Computed values

molybdenum monophosphide (P$\bar{6}$m2), In-for-P substitution, chemical potentials bounded by the elemental phases or spontaneous vacancy formation, competing compounds not considered
functional: optB86b-vdW on r2SCAN geometries
remark: not checked against measurements
solution energy (Mo-rich, In from bulk In): 2.13 eV
solution energy (P-rich, In from bulk In): 3.50 eV

HfO$_{2}$($\bar{1}$11) (monoclinic, clean surface), band of the antisymmetric Hf-O stretch of O bonded to three Hf and Mo (one mode per cell) at the reacting site after the step MoCl5 → MoCl4* + Cl*, computational cell 1.3 nm² in area
functional: rev-vdW-DF2
remark: the product may have lower forms
mean length of the stretching bonds: 2.136 Å

monoclinic zirconium oxide (P2$_{1}$/c), Mn-for-Zr substitution, charge +2, spin 1/2, about C1 symmetry, nucleus: Mn with 6 O at 1.84 to 2.00 Å, part of the defect and with the most spin
functional: PBEsol on HSE06 geometries
remark: the ground state is unsure; may be spin-contaminated
net spin on the atom (in its Voronoi cell): 2.551 electrons

Zr solute atom at the Σ3 (111) symmetric tilt grain boundary about [1$\bar{1}$0] in fcc Al, area per solute atom of 0.83 nm²
functional: r²SCAN
remark: not checked against measurements; may depend on the cell's size
free-surface segregation energy from a substitutional site in bulk Al (negative if bound) (solute left where the cleavage finds it): 0.06 eV

α-quartz SiO2 (P3221), Sn on Si's site next to interstitial O, in its lowest form at each charge
functional: DD-r2SCAN
remark: not checked against measurements
transition level above valence band (+2/+1): 2.30 eV
pressure coefficient of the transition level's height above the valence band (+2/+1): 45 meV/GPa
pressure coefficient of the transition level's depth below the conduction band (+2/+1): 84 meV/GPa

gaseous HfCl3(StBu), name: (tert-butanethiolato)trichlorohafnium
functional: binary-encounter-Bethe (BEB) theory on G0W0 levels//ωB97X-D3(BJ)
remark: not checked against measurements
peak total electron-impact ionization cross section: 29.5 Å²
electron energy at the peak of the ionization cross section: 69 eV

iridium monosilicide (Pnma), MnP prototype, b < a < c setting, [001] tensile loading, other stresses relaxed to zero
functional: GGA-PBEsol
remark: not checked against measurements
engineering tensile strain at the peak stress: 16.2 %

Zr(OH)$_{3}$–OZr(OH)$_{3}$ + H2O (aqueous Zr–O cleavage, ZrO$_{2}$ cluster model), extra explicit H2O: 2, medium: pure water, reaction: hydrolysis
functional: r2SCAN-D4/SMD//B3LYP-D4
remark: this method missed its lab check; rough, as its top isn't a saddle; the metal has fewer neighbors than in many solids, so may react far more easily than its film; the metal may hold too few waters; ωB97M-V's barriers on metals are below measured ones; forms with a further bridge, which can be much lower, were left out
Gibbs energy barrier at 25 °C (largest rise from the reactants or any minimum reached first): 44.8 kJ/mol
log10 of the Eyring rate per bond in s⁻¹ (25 °C, in pure water): 4.9

Cl_O substitution in the TiN(001)/amorphous ZrO$_{2}$/TiN(001) sandwich containing 5.2 extra O per nm², 2.1 Å from the outermost atomic plane of the electrode at interface 1, coordinated by 1 Ti and 2 Zr, 8.6×10¹³ cm⁻²
functional: r²SCAN
remark: one site in one model; includes a wider rearrangement of the stack; another form of the defect shifts it differently; only its sign was checked against measurements
shift of the electron barrier (positive if the effective work function rises): -0.34 eV

bare Ir(111) surface, C atom (bonded to 3 H and Al) of intact adsorbed AlMe2(OiPr), at a coverage of 0.98/nm²
functional: r2SCAN ΔSCF on r2SCAN+rVV10 geometries
remark: not checked against measurements; partly dissociated, with a bond stretched by over 18%
core-level C 1s binding-energy shift (relative to C bonded to 3 H and Al in gaseous AlMe2(OiPr), 1.95 Å from its heavy neighbour, after adding the adsorbate-free surface's work function): -0.99 eV
initial-state part of the C 1s shift (relative to C bonded to 3 H and Al in gaseous AlMe2(OiPr), 1.95 Å from its heavy neighbour, after adding the adsorbate-free surface's work function): 0.92 eV
final-state (screening) part of the C 1s shift (relative to C bonded to 3 H and Al in gaseous AlMe2(OiPr), 1.95 Å from its heavy neighbour, after adding the adsorbate-free surface's work function): -1.91 eV

COOH(ads) on Rh(111) with an initial acetylacetonate coverage of 1.9 per nm², 1.57 nm² cell, acac: acetylacetonate
functional: rev-vdW-DF2
remark: this method missed its lab check on clean surfaces
formation energy (against H2O(g), CH4(g) and H2(g)): 0.79 eV

dissociation of adsorbed SiCl$_{4}$ into adsorbed SiCl$_{3}$ and Cl on the Br-covered, Si-terminated NbSi$_{2}$(10$\bar{1}$2) surface (6.5 Br nm⁻²), slab area 1.53 × 10⁻¹⁴ cm² per cell
functional: optB88-vdW//rev-vdW-DF2
remark: the same calculation in rev-vdW-DF2 missed its lab check on clean surfaces' barriers; the surface itself rearranges; the layer rearranges into a higher form than its reference, and a lower one may exist; DFT didn't follow the whole path
activation barrier from the adsorbed reactant: 2.71 eV
energy of the transition state relative to the gas-phase reactant: 2.22 eV
energy of the transition state less that on the clean surface, both relative to the gas: 2.24 eV

F on O's site in amorphous Ga-Zn oxide (Ga:Zn = 1:1), mean over sites
functional: HISS + transition-state theory with r2SCAN prefactors
remark: a learned potential made the glass; not checked against measurements; a lower hop is often missed; one hop doesn't show how mobile it is
log10 of the lowest-barrier hop's rate per second (charge +1, F moves to another place, at 100 °C): -9.7
log10 of the lowest-barrier hop's rate per second (charge +1, F moves to another place, at 250 °C): -3.2
log10 of the lowest-barrier hop's rate per second (charge +1, F moves to another place, at 400 °C): 0.5

H_O (one H on an O site) in amorphous In-Ga-Mg oxide with In:Ga:Mg = 1:1:1, q = -1, d(H–In) = 1.76 Å, d$_{min}$(H···O) = 2.35 Å
functional: r²SCAN
remark: a learned potential made the glass; this method's wavenumbers just missed their lab check
highest harmonic wavenumber of H: 1708 cm-1
Bader charge of H: -0.44 e

(10$\bar{1}$0) face of beta-Si$_{3}$N$_{4}$ bearing 4.5 NH$_{2}$ and 4.5 NH species per square nanometre, surface N atom (bonded to 3 H and Si; donating 2 H bonds to N, donating an H bond to O; level with the adsorbate-free surface's top heavy atom) beside reacted acetylacetone (enol) (split into C5H7O2 (with no bond to the surface) and H (on N)), at a coverage of 0.76/nm²
functional: PBEsol ΔSCF on r2SCAN+rVV10 geometries
remark: its lab check passed, but had no case like this; other products may be lower
core-level N 1s binding energy (from the vacuum level of the adsorbate-free surface, calibrated to one measured line): 404.14 eV
core-level N 1s binding-energy shift (relative to the substrate's own line): 2.67 eV

amorphous Ga-Zn-O with Ga:Zn = 1:2, O atom (bonded to 4 Zn; 3.10 Å from the defect) at an O vacancy holding one H (charge -1; as H on metal; the missing O was bonded to 4 Zn; nearest metals Zn at 1.7 Å, Zn at 2.0 Å, Zn at 2.3 Å, Zn at 2.7 Å and Zn at 3.3 Å)
functional: LAK on r2SCAN geometries
remark: such values missed their lab check; a learned potential made the glass; it may ionize in a larger cell; metals trap two of the electrons, and in HSE06 such forms are almost never as stable as charge +1; includes a lasting rearrangement of the glass
quadrupole coupling C_Q of ¹⁷O: -2.20 MHz

rutile stannic oxide (P4$_{2}$/mnm), Mn-for-Sn substitution, charge +1, spin 2, about C2v symmetry, nucleus: Sn with 6 O at 2.02 to 2.25 Å, 3.94 Å from the atom with the most spin, mean of 2 alike
functional: HSE
remark: the isotropic part lacks core polarization
isotropic ¹¹⁹Sn hyperfine coupling a: 20.7 MHz
axial ¹¹⁹Sn hyperfine coupling b (A∥ = a + 2b): 0.97 MHz

gas-phase In(C$_{2}$H$_{5}$)F$_{2}$ + Zn(C$_{2}$H$_{5}$)$_{2}$ ligand-exchange product complex before dissociation into In(C$_{2}$H$_{5}$)$_{2}$F and Zn(C$_{2}$H$_{5}$)F, multiplicity = 1
functional: ωB97X-D3(BJ)
entropy at 298 K and 1 bar relative to the separated reactants: -183.4 J/(mol K)
F-Zn distance (additional bond between the two reactants): 1.95 Å
F-Zn Mayer bond order (additional bond between the two reactants): 0.42
total Hirshfeld charge on the first reactant's atoms: -0.18 e

gas-phase HfH$_{2}$Cl$_{2}$ + SiH$_{4}$ ligand-exchange product complex before dissociation into HfH$_{3}$Cl and SiH$_{3}$Cl, multiplicity = 1
functional: ωB97X-D3(BJ)
Si-Cl distance (bond that the reaction forms): 2.12 Å
Si-Cl Mayer bond order (bond that the reaction forms): 0.94

gas-phase reaction SiH(CH$_{3}$)$_{3}$ + CH$_{3}$SH → SiH(CH$_{3}$)$_{2}$(SCH$_{3}$) + CH$_{4}$
functional: ωB97M-V//ωB97X-D3(BJ)
Eckart tunneling factor at the highest transition state (100 °C): 2.3
Eckart tunneling factor at the highest transition state (200 °C): 1.6
Eckart tunneling factor at the highest transition state (300 °C): 1.4
Eckart tunneling factor at the highest transition state (400 °C): 1.3

ruthenium monoaluminide (Pm$\bar{3}$m), Ti diffusion via vacancies, from substitutional Ti on the Ru sublattice plus an Ru vacancy, the most stable pair having Ti on an Al site
functional: PBEsol on r2SCAN geometries
remark: not checked against measurements; the host rearranges differently round the pair and the lone vacancy
solute-vacancy binding energy (positive if they attract): 0.53 eV

In$_{2}$O$_{3}$ (amorphous), In atom (neighbours O at 2.15, 2.20, 2.26, 2.32 and 2.38 Å; H at 1.80 Å; nearest metal In at 3.33 Å; 1.8 Å from the defect) at an O vacancy holding one H (charge +1; as H on metal; the missing O was bonded to 4 In; nearest metals In at 2.0 Å, In at 2.4 Å, In at 2.5 Å, In at 2.6 Å and In at 3.4 Å)
functional: r²SCAN
remark: such values missed their lab check, which had only other elements; a learned potential made the glass
quadrupole coupling C_Q of ¹¹⁵In: -330 MHz
field-gradient asymmetry η: 0.57

zinc-blende ZnSe (F$\bar{4}$3m), Cl-In pair (Cl$_{\mathrm{Se}}$–In$_{\mathrm{Zn}}$), lowest-energy structure taken separately for each charge
functional: HSE
remark: the pair may not be bound; not checked against measurements
transition level above valence band (+2/0): 1.65 eV
pressure coefficient of the transition level's height above the valence band (+2/0): -34 meV/GPa
pressure coefficient of the transition level's depth below the conduction band (+2/0): 106 meV/GPa

GaN(10-10), with one NH2 on each top Ga and one H on each top N, after replacing 2.0 NH2 per nm² by Br, reaction NH2(surface) + HBr(g) → Br(surface) + NH3(g), 0.99 nm² cell
functional: RPBE//r2SCAN+rVV10
remark: not checked against measurements
mean reaction energy (from zero up to this coverage): -1.07 eV
mean reaction energy (from 1.0 per nm² up to this coverage): -1.07 eV

GaN with Si$_{3}$N$_{4}$ films on its polar faces, Si atom (bonded to 4 N at 1.69 to 1.81 Å; 1.7 Å from the defect's centre; 3.0 Å into the amorphous Si3N4 from the interface at the N face (000-1) of GaN) at an N vacancy (charge +3; 4.0 Å into the amorphous Si3N4 from the interface at the N face (000-1) of GaN) in a stack
functional: HSE
remark: one small model of the interface
intrinsic-atomic-orbital (IAO) charge of Si (ground state): 1.51 e

alpha-Ga2O3 (R-3c), Cl on O's site, charge +1, no free-carrier scattering, 1e20 defects/cm³, averaged over directions
functional: HSE06 (partly with r2SCAN force constants) + T-matrix and Boltzmann transport
remark: the same calculation in r2SCAN missed its lab check on dopants that give free carriers; the defect's scattering is probably a little low
lattice thermal conductivity at 300 K (with only the defect's force-constant change): 13.4 W/(m K)

bare Mo(110) surface, B atom (bonded to 3 H, and to 3 Mo of the surface) of intact adsorbed BH3, at a coverage of 0.89/nm²
functional: PBEsol ΔSCF on r2SCAN+rVV10 geometries
remark: not checked against measurements
core-level B 1s binding-energy shift (relative to B bonded to 3 H in gaseous BH3, after adding the adsorbate-free surface's work function): -4.82 eV

gas-phase dissociative electron attachment e⁻ + P(NEt2)2(OH) → P(NEt2)2 + OH⁻
functional: B2GP-PLYP-D3(BJ)//ωB97X-D3(BJ)
remark: not checked against measurements
thermochemical threshold energy at 0 K: 2.32 eV

H interstitial in amorphous In-Ga-Sn-O (In:Ga:Sn = 4:1:1), 155-atom supercell, sample 2
functional: HSE06 (relaxed in HSE06)
remark: a learned potential made the glass; the activation energy is too high, to judge by measurements on In-Ga-Zn oxides
long-range migration barrier from the deepest site (charge +1): 1.27 eV

2H-aluminium nitride, Mg-Ti pair (Mg$_{\mathrm{Al}}$–Ti$_{\mathrm{Al}}$), charge +1, spin 1/2, about Cs symmetry, nucleus: Al with 4 N at 1.89 Å, 2.87 Å from the atom with the most spin
functional: DD-PBE0 on HSE06 geometries
quadrupole coupling eQVzz/h of ²⁷Al: 1.09 MHz
net spin on the atom (in its Voronoi cell): -0.004 electrons

amorphous ZrSiO4, one N2 molecule, at one cell's lowest site, centred 2.47 Å from the nearest atom of the undisturbed glass, closest contact N to O 2.62 Å
functional: rev-vdW-DF2 on r2SCAN+rVV10 geometries
remark: not checked against measurements; a learned potential made the glass
solution energy (from the free gas, negative if bound): 0.30 eV

3C-SiC (space group F-43m) doped with 3.0×10²¹ cm⁻³ In occupying 6.25% of the C sites, periodic charge-neutral doping, pristine r2SCAN lattice constants, SOC not included
functional: LAK on r2SCAN geometries
remark: not checked against measurements
magnetic moment per dopant: 1 μB
magnetic moment on In: 0.31 μB
magnetic moment on In's neighbors: 0.16 μB